{"compound": "CrNbS4", "space_group": "Cmmm, orthorhombic", "system": "-2.25% biaxial strain in the (001) plane", "method": "PET-OMat-S (machine-learned potential)", "total energy per atom referenced to zero strain [meV per atom]": 10.37, "average of the two in-plane principal stresses (tension taken as positive) [GPa]": -3.845}
{"compound": "GeSi5N8", "space_group": "I-4", "system": "+3% biaxial strain in the (110) plane, other dimensions held", "method": "GFN1-xTB (tight binding)", "conduction-band effective mass [mₑ]": 0.80}
{"compound": "CuAlSSe", "space_group": "R3m, rhombohedral", "method": "DFT-LDA", "mean atomic volume [A^3/atom]": 19.2}
{"compound": "RuCo", "space_group": "R-3m, rhombohedral", "method": "WC", "remark": "not the ground state", "net spin moment [μB per atom]": 0.42}
{"compound": "wurtzite GaSb", "space_group": "P63mc, hexagonal", "method": "DFT (PBE)", "bulk modulus K [GPa]": 46, "measured": "GaSb (zincblende, F-43m): bulk modulus 56.3 GPa"}
{"compound": "Au2SnS3", "space_group": "Cc", "method": "DFT (PBE)", "unit-cell edge length a [angstrom]": 7.768, "cell length b [angstrom]": 15.69, "lattice parameter c [angstrom]": 6.510, "volumetric mass density [g/cm^3]": 5.099, "mean NN distance [angstrom]": 2.351, "lattice parameter β (conventional cell) [deg]": 91.30}
{"compound": "Ga2AlP3", "space_group": "C222, orthorhombic", "system": "+3% biaxial strain in the (010) plane", "method": "revPBE+D3(BJ)", "computed lowest direct bandgap [eV]": 1.449}
{"compound": "Ag2CuSn", "space_group": "P21/m", "system": "-1.5% biaxial strain in the (010) plane", "method": "r2SCAN meta-GGA", "mean density of states in a window of roughly ±0.2 eV centred on EF [states/eV per atom]": 0.243, "total energy per atom referenced to zero strain [meV per atom]": 3.160, "average of the two in-plane principal stresses (tension taken as positive) [GPa]": -1.873}